r2SCAN+rVV10 predicts that Lu-doped wurtzite GaN with Lu on 8.33% of cation sites ((0001) film, 0% epitaxial strain, one Ga₄₄Lu₄N₄₈ SQS supercell, single-domain state) has an electronic (clamped-ion) part of the piezoelectric coefficient e33 of -0.86 C/m², an internal-strain term of e33 of 1.90 C/m² and a clamped-ion elastic stiffness C33 of 431 GPa.
HSE06-D3(BJ)//r2SCAN+rVV10 gives the reaction O-H* + MoCl5 → O-MoCl4* + HCl at a full inhibitor layer of butanoic acid (bound by nPrCOOH + OH* → C4H7O2* + H2O; 4.5 per nm²), less one molecule per cell, on amorphous Al₂O₃ with 7.2 OH per 100 Å² of surface (in-plane cell area 1.11 nm²) (remark: not checked against measurements; a surface atom is drawn up, over an unknown barrier; one patch of a glass that a learned potential made; the reference layer relaxed to a lower form; the separated products may be too high; the slab has a lower form) a reaction energy to the fully separated products, referenced to the separated reactants of -0.45 eV.
DD-PBE0 on HSE06 geometries predicts that the Al_Si–Feᵢ complex in elemental silicon (charge +1, spin 2, about Cs symmetry, nucleus: Si with 4 Si at 2.36 to 2.40 Å and 1 Fe at 2.90 Å, 2.9 Å from the atom with the most spin, mean of 2 alike) has a spin-up minus spin-down electron count in the atom's Voronoi cell of 0.008 electrons.
scalar-relativistic PBE0 predicts that the isolated neutral Pt–Hg diatomic system (head-on approach along the lowest potential curve found, at the stated c.m. energy) (remark: not checked against measurements; lacks spin-orbit coupling, which matters here) has a distance of closest approach at 1 eV of 2.116 angstrom, a distance of closest approach at 3 eV of 1.994 angstrom, a distance of closest approach at 10 eV of 1.795 angstrom, a distance of closest approach at 30 eV of 1.569 angstrom and a distance of closest approach at 100 eV of 1.295 angstrom.
HSE06 on r2SCAN+rVV10 geometries gives In-doped wurtzite ZnO with In on 4.17% of cation sites and charge-compensating vacancies on 2.08% of cation sites (fully relaxed, one Zn₄₅In₂O₄₈ SQS, lowest unconstrained polarization switching pathway found for 48 f.u.) a calculated E_gap (at the transition state) of 2.38 eV.
LAK on r2SCAN geometries gives an O atom (bonded to 4 In; 3.05 Å from the defect) at interstitial H (charge -1; as a hydroxyl; nearest metals Ga at 2.4 Å, In at 2.7 Å, In at 2.8 Å, In at 2.8 Å and In at 3.2 Å) in amorphous In-Ga oxide (In:Ga = 2:1) (remark: such values missed their lab check; a learned potential made the glass; it may ionize in a larger cell; metals trap two of the electrons, and in HSE06 such forms are almost never as stable as charge +1) a ¹⁷O quadrupolar coupling constant C_Q of 2.81 MHz.
ωB97X-D3(BJ) predicts that gaseous Ru(Me-amd)⁻ (quintet, anion of: (N,N'-dimethylacetamidinato)ruthenium) has a ZPE of 3.520 eV.
PBEsol ΔSCF on r2SCAN+rVV10 geometries predicts that an Al atom (bonded to 3 C, and to 3 Ru of the surface) of intact adsorbed AlEt3 on Ru(0001) (clean surface) (surface coverage 0.99 nm⁻²) (remark: its lab check passed, but had no case like this; partly dissociated, with a bond stretched by over 18%; its calibration, in a metal, may not carry over) has an Al 2p3/2 core-level binding energy (CLBE, Fermi-level reference, aligned to one measured peak) of 72.66 eV.
HISS predicts that a regular Hf-O bond near the interface of monoclinic HfO2(001) on amorphous SiO2 (0.3 Å into the monoclinic HfO2 from interface 1, total charge 0, reaction: Hf-O + HF → Hf-F + H-O) (remark: one path at one site in one model; the bonds that change differ from those named; not checked against measurements) has an energy barrier from the initial state to the transition state of 0.34 eV, an energy of the transition state relative to the final state of 0.48 eV and a total-energy change from initial to final state of -0.14 eV.
HISS gives oxygen vacancy in amorphous indium–gallium–zinc oxide (In:Ga:Zn atomic ratio 1:3:2) (independent structural model 7 with 168 atoms) (remark: a learned potential made the glass; not checked against measurements) an E_m (long-range, from the deepest site), q = +2 of 1.47 eV.
HISS predicts that an interstitial H2O (molecular or as 2 OH) in amorphous InGaZnO₄ quenched at 3 K/ps (Fermi level at the conduction band minimum, against water vapour) (remark: a learned potential made the glass; not checked against measurements, and a related check on crystals missed; without dispersion) has a standard deviation over sites beside voids of the formation energy (charge 0, as two hydroxyls) of 0.36 eV and a standard deviation over sites beside voids of the formation energy (charge 0, as a whole molecule) of 0.19 eV.
ωB97X-D3(BJ) gives the pre-reaction complex of the gas-phase ligand exchange PtF₆ + AlCl₃ → PtClF₅ + AlCl₂F (S = 1) a Pt–F separation for the bond that undergoes scission in the reaction of 2.11 angstrom, a Mayer bond order of the Pt–F bond broken in the reaction of 0.30, an Al–Cl separation for the bond that undergoes scission in the reaction of 2.30 angstrom, a Mayer bond order of the Al–Cl bond broken in the reaction of 0.65, a Pt-Cl bond distance (bond that forms during the reaction) of 4.50 angstrom and a Mayer bond order (MBO) of the Pt–Cl bond created during the reaction of 0.00.
LDA gives Mg-doped rutile TiO₂ with 1 Mg replacing Ti and 1 O vacancy per 8 formula units (energetically preferred among sampled configurations, (110) thin film coherent with RuO₂, P1 structure, axes a ≤ b of the rutile parent cell) (remark: not checked against measurements; for one orientation of the dopants; the cell is polar, so this may be a frozen ferroelectric's response; undoped rutile TiO2 comes out much too soft; includes local shifts around the defects) a polarization P from ionic displacements and formal charges of 21.1 μC/cm².
r2SCAN predicts that an O atom (bonded to 1 In and 2 Ga; 2.72 Å from the defect) at an O vacancy (charge 0; the missing O was bonded to 2 In and 2 Ga; nearest metals Ga at 1.8 Å, In at 1.9 Å, Ga at 2.2 Å, In at 2.7 Å and Ga at 3.3 Å) in amorphous In-Ga-O with In:Ga = 3:1 (remark: not checked against measurements; a learned potential made the glass; it may ionize in a larger cell; with the core hole its sign may differ) has an initial-state O 1s core-level binding energy shift relative to the O average in the defect-free film of 0.07 eV and an O 1s binding energy shift in the initial-state approximation, relative to the same atom without the defect of -0.11 eV.
r2SCAN-D4//ωB97X-D3(BJ) predicts that ion-pair production in the gas phase (e + Pt(C₂H₄)(CO)₂ → C₂H₄⁺ + Pt(CO)₂⁻ + e) (remark: not checked against measurements) has a 0 K thermochemical threshold energy of 10.24 eV.
r2SCAN+rVV10 with spin–orbit coupling gives intralayer interstitial C in free-standing monolayer WS₂ (2H phase) (remark: the same atoms are lower as another defect; one charge is never the lowest in HSE06 (negative U); such values missed their lab check) an ε(+2/+1) − E_v of -0.06 eV, an E_c − ε(+2/+1) of 1.77 eV, an ε(+2/+1) − E_vac of -5.78 eV, an ε(+1/0) − E_v of -0.37 eV, an E_c − ε(+1/0) of 2.08 eV and an ε(+1/0) − E_vac of -6.10 eV.